amorphous InGaZnO4 (cooled at 270 K/ps), O atom (bonded to 1 In and 2 Ga; 2.26 Å from the defect) at an O vacancy (charge +2; the missing O was bonded to 3 In and 1 Ga; nearest metals In at 2.2 Å, In at 2.3 Å, Ga at 2.3 Å, In at 2.7 Å and In at 3.4 Å) | r2SCAN (remark: not checked against measurements; a learned potential made the glass; the structure isn't a minimum in HSE06; without the cell's charged background, about 0.2 eV higher per unit of positive charge; with the core hole its sign may differ) | O 1s binding energy shift in the initial-state approximation, relative to the O mean in the pristine film 0.63 eV | defect-induced initial-state shift in the O 1s binding energy of the same atom 0.33 eV
amorphous indium gallium zinc oxide with an atomic ratio of In:Ga:Zn = 2:1:1, O atom (bonded to 2 In and 1 Ga; 2.74 Å from the defect) at an O vacancy holding one H (charge -1; as H on metal; the missing O was bonded to 1 Ga and 2 Zn; nearest metals Zn at 1.6 Å, Ga at 1.6 Å, Zn at 2.2 Å, Zn at 2.6 Å and In at 3.3 Å) | r2SCAN (remark: not checked against measurements; a learned potential made the glass; the structure isn't a minimum in HSE06; it may ionize in a larger cell; metals trap two of the electrons, and in HSE06 such forms are almost never as stable as charge +1; without the cell's charged background, about 0.2 eV higher per unit of positive charge; with the core hole its sign may differ) | O 1s binding energy shift in the initial-state approximation, relative to the O mean in the pristine film -0.19 eV | defect-induced initial-state shift in the O 1s binding energy of the same atom -0.04 eV
amorphous In2O3, O atom (bonded to 4 In; 2.91 Å from the defect) at interstitial H (charge -1; as H on metal; nearest metals In at 1.8 Å, In at 2.0 Å, In at 3.1 Å, In at 3.4 Å and In at 3.4 Å) | r2SCAN (remark: not checked against measurements; a learned potential made the glass; usually not the lowest form at this charge; includes a lasting rearrangement of the glass; without the cell's charged background, about 0.2 eV higher per unit of positive charge; with the core hole its sign may differ) | O 1s binding energy shift in the initial-state approximation, relative to the O mean in the pristine film 0.23 eV | defect-induced initial-state shift in the O 1s binding energy of the same atom -0.12 eV
a-In-Ga-O (cation ratio In:Ga = 1:1), O atom (bonded to 3 In and 1 Ga; 3.55 Å from the defect) at interstitial H (charge +1; as a hydroxyl; nearest metals Ga at 2.4 Å, In at 2.7 Å, In at 2.8 Å, Ga at 3.1 Å and Ga at 3.3 Å) | r2SCAN (remark: not checked against measurements; a learned potential made the glass; without the cell's charged background, about 0.2 eV higher per unit of positive charge; with the core hole its sign may differ) | O 1s binding energy shift in the initial-state approximation, relative to the O mean in the pristine film 0.56 eV | defect-induced initial-state shift in the O 1s binding energy of the same atom -0.04 eV
a-In-Ga-O (cation ratio In:Ga = 2:1), O atom (bonded to 3 In and 1 Ga; 2.59 Å from the defect) at interstitial H (charge -1; as a hydroxyl; nearest metals Ga at 2.4 Å, In at 2.6 Å, In at 2.6 Å, Ga at 2.8 Å and In at 2.9 Å) | r2SCAN (remark: not checked against measurements; a learned potential made the glass; metals trap two of the electrons, and in HSE06 such forms are almost never as stable as charge +1; without the cell's charged background, about 0.2 eV higher per unit of positive charge; with the core hole its sign may differ) | O 1s binding energy shift in the initial-state approximation, relative to the O mean in the pristine film -0.04 eV | defect-induced initial-state shift in the O 1s binding energy of the same atom -0.08 eV
amorphous In-Ga-Zn oxide (In:Ga:Zn = 3:1:2), O atom (bonded to 2 In and 2 Zn; 2.51 Å from the defect) at an O vacancy holding one H (charge -1; as H on metal; the missing O was bonded to 3 In and 1 Zn; nearest metals Zn at 1.7 Å, In at 2.1 Å, In at 2.4 Å, In at 2.5 Å and In at 3.5 Å) | r2SCAN (remark: not checked against measurements; a learned potential made the glass; it may ionize in a larger cell; metals trap two of the electrons, and in HSE06 such forms are almost never as stable as charge +1; without the cell's charged background, about 0.2 eV higher per unit of positive charge; with the core hole its sign may differ) | O 1s binding energy shift in the initial-state approximation, relative to the O mean in the pristine film -0.42 eV | defect-induced initial-state shift in the O 1s binding energy of the same atom -0.20 eV
a-In-Zn-O (cation ratio In:Zn = 2:1), O atom (bonded to 3 In and 1 Zn; 3.31 Å from the defect) at an O vacancy (charge 0; the missing O was bonded to 3 In and 1 Zn; nearest metals In at 1.7 Å, Zn at 1.8 Å, In at 2.2 Å, In at 3.0 Å and In at 3.3 Å) | r2SCAN (remark: not checked against measurements; a learned potential made the glass; it may ionize in a larger cell; with the core hole its sign may differ) | O 1s binding energy shift in the initial-state approximation, relative to the O mean in the pristine film -0.06 eV | defect-induced initial-state shift in the O 1s binding energy of the same atom -0.06 eV
a-In-Zn-O (cation ratio In:Zn = 5:1), O atom (bonded to 3 In and 1 Zn; 2.59 Å from the defect) at an O vacancy holding one H (charge +1; as H on metal; the missing O was bonded to 4 In and 1 Zn; nearest metals Zn at 1.9 Å, In at 2.4 Å, In at 2.6 Å, In at 2.8 Å and In at 2.8 Å) | r2SCAN (remark: not checked against measurements; a learned potential made the glass; without the cell's charged background, about 0.2 eV higher per unit of positive charge; with the core hole its sign may differ) | O 1s binding energy shift in the initial-state approximation, relative to the O mean in the pristine film 0.09 eV | defect-induced initial-state shift in the O 1s binding energy of the same atom 0.43 eV
amorphous indium gallium zinc oxide with an atomic ratio of In:Ga:Zn = 4:1:1, O atom (bonded to 2 In, 1 Ga and 1 Zn; 2.61 Å from the defect) at an O vacancy holding two H (charge 0; as two H on metals; the missing O was bonded to 2 In, 1 Ga and 1 Zn; nearest metals Ga at 2.0 Å, In at 2.4 Å, Zn at 2.4 Å, In at 2.5 Å and In at 3.2 Å) | r2SCAN (remark: not checked against measurements; a learned potential made the glass; with the core hole its sign may differ) | O 1s binding energy shift in the initial-state approximation, relative to the O mean in the pristine film 0.62 eV | defect-induced initial-state shift in the O 1s binding energy of the same atom 0.06 eV
amorphous indium gallium zinc oxide with an atomic ratio of In:Ga:Zn = 1:2:1, O atom (bonded to 2 Ga and 1 Zn; 2.87 Å from the defect) at an O vacancy (charge +2; the missing O was bonded to 2 In and 1 Ga; nearest metals Ga at 2.0 Å, In at 2.0 Å, In at 2.9 Å, In at 3.4 Å and Ga at 3.5 Å) | r2SCAN (remark: not checked against measurements; a learned potential made the glass; includes a lasting rearrangement of the glass; without the cell's charged background, about 0.2 eV higher per unit of positive charge; with the core hole its sign may differ) | O 1s binding energy shift in the initial-state approximation, relative to the O mean in the pristine film 0.18 eV | defect-induced initial-state shift in the O 1s binding energy of the same atom 0.11 eV
amorphous indium gallium zinc oxide with an atomic ratio of In:Ga:Zn = 1:3:6, O atom (bonded to 1 Ga and 3 Zn; 3.92 Å from the defect) at interstitial H (charge +1; as a hydroxyl; nearest metals Ga at 2.4 Å, Zn at 2.4 Å, Ga at 2.6 Å, In at 2.9 Å and Ga at 3.1 Å) | r2SCAN (remark: not checked against measurements; a learned potential made the glass; without the cell's charged background, about 0.2 eV higher per unit of positive charge; with the core hole its sign may differ) | O 1s binding energy shift in the initial-state approximation, relative to the O mean in the pristine film 0.62 eV | defect-induced initial-state shift in the O 1s binding energy of the same atom 0.11 eV
a-In-Ga-O (cation ratio In:Ga = 3:1), O atom (bonded to 2 In and 1 Ga; 3.63 Å from the defect) at interstitial H (charge +1; as a hydroxyl; nearest metals In at 2.5 Å, In at 2.7 Å, In at 2.7 Å, In at 2.9 Å and In at 3.0 Å) | r2SCAN (remark: not checked against measurements; a learned potential made the glass; includes a lasting rearrangement of the glass; without the cell's charged background, about 0.2 eV higher per unit of positive charge; with the core hole its sign may differ) | O 1s binding energy shift in the initial-state approximation, relative to the O mean in the pristine film 0.42 eV | defect-induced initial-state shift in the O 1s binding energy of the same atom -0.04 eV
amorphous indium gallium zinc oxide with an atomic ratio of In:Ga:Zn = 1:3:2, O atom (bonded to 3 Ga; 2.09 Å from the defect) at an O vacancy holding one H (charge -1; as H on metal; the missing O was bonded to 1 Ga and 3 Zn; nearest metals Ga at 1.6 Å, Zn at 1.6 Å, Ga at 2.0 Å, Ga at 3.2 Å and Ga at 3.3 Å) | r2SCAN (remark: not checked against measurements; a learned potential made the glass; it may ionize in a larger cell; metals trap two of the electrons, and in HSE06 such forms are almost never as stable as charge +1; without the cell's charged background, about 0.2 eV higher per unit of positive charge; with the core hole its sign may differ) | O 1s binding energy shift in the initial-state approximation, relative to the O mean in the pristine film 0.35 eV | defect-induced initial-state shift in the O 1s binding energy of the same atom -0.07 eV
amorphous indium gallium zinc oxide with an atomic ratio of In:Ga:Zn = 3:1:1, O atom (neighbours Zn at 1.89 Å (which has 3 O), Zn at 1.97 Å (4 O), Zn at 2.04 Å (4 O), Zn at 2.12 Å (4 O); 3.14 Å from the defect) at an O vacancy (charge +2; the missing O was bonded to 1 In and 3 Zn; nearest metals Zn at 2.2 Å, Zn at 2.6 Å, In at 2.7 Å, Zn at 2.7 Å and Zn at 3.3 Å) | r2SCAN (remark: not checked against measurements; a learned potential made the glass; without the cell's charged background, about 0.2 eV higher per unit of positive charge; with the core hole its sign may differ) | O 1s binding energy shift in the initial-state approximation, relative to the O mean in the pristine film 0.88 eV | defect-induced initial-state shift in the O 1s binding energy of the same atom 0.51 eV
amorphous indium gallium zinc oxide with an atomic ratio of In:Ga:Zn = 5:1:6, O atom (neighbours Ga at 1.84 Å (which has 4 O), In at 2.21 Å (6 O), In at 2.36 Å (5 O)), pristine, quenched model 3 | r2SCAN (remark: not checked against measurements; a learned potential made the glass) | O 1s binding energy shift in the initial-state approximation, relative to the O mean in the pristine film 0.04 eV
amorphous Ga2O3, O atom (bonded to 3 Ga; 3.06 Å from the defect) (the higher in shift of 2 such) at an O vacancy (charge 0; the missing O was bonded to 3 Ga; nearest metals Ga at 1.6 Å, Ga at 1.6 Å, Ga at 1.9 Å, Ga at 3.4 Å and Ga at 3.5 Å) | r2SCAN (remark: not checked against measurements; a learned potential made the glass; with the core hole its sign may differ) | O 1s binding energy shift in the initial-state approximation, relative to the O mean in the pristine film 0.34 eV | defect-induced initial-state shift in the O 1s binding energy of the same atom -0.10 eV